When an argon interstitial in tetragonal ruthenium(IV) oxide [P42/mnm] (in a 1 bar argon atmosphere, barring compound formation) is calculated with DFT-r2SCAN (remark: not checked against measurements; run without spin, though r2SCAN would give the crystal moments; the small cell strains the interstitial, raising its energy), the log10 of the solubility in Ar atoms per host atom (100 °C) is -124.5, the log10 of the solubility in Ar atoms per host atom (400 °C) is -72.1 and the log10 of the solubility in Ar atoms per host atom (800 °C) is -47.8. We ran r2SCAN+rVV10 on rescaled r2SCAN geometries on an argon interstitial in cubic iridium [Fm-3m] (in a 1 bar argon atmosphere, barring compound formation) (remark: not checked against measurements; the small cell strains the interstitial, raising its energy) and found that its log10 of the solubility in Ar atoms per host atom (100 °C) is -219.7, its log10 of the solubility in Ar atoms per host atom (400 °C) is -125.0 and its log10 of the solubility in Ar atoms per host atom (800 °C) is -81.1. When one argon atom captured by a single vacancy in cubic tantalum metal [Im-3m] (p(Ar) = 1 bar, vacancies in thermal equilibrium, compound formation neglected) is calculated with RPBE on rescaled r2SCAN geometries (remark: not checked against measurements), the log10 of the solubility in Ar atoms per host atom (100 °C) is -107.3, the log10 of the solubility in Ar atoms per host atom (400 °C) is -61.9 and the log10 of the solubility in Ar atoms per host atom (800 °C) is -40.9. We ran PBEsol on rescaled r2SCAN geometries on one argon atom captured by a single vacancy in cubic tungsten [Im-3m] (p(Ar) = 1 bar, vacancies in thermal equilibrium, compound formation neglected) (remark: not checked against measurements) and found that its log10 of the solubility in Ar atoms per host atom (100 °C) is -127.2, its log10 of the solubility in Ar atoms per host atom (400 °C) is -73.3 and its log10 of the solubility in Ar atoms per host atom (800 °C) is -48.2.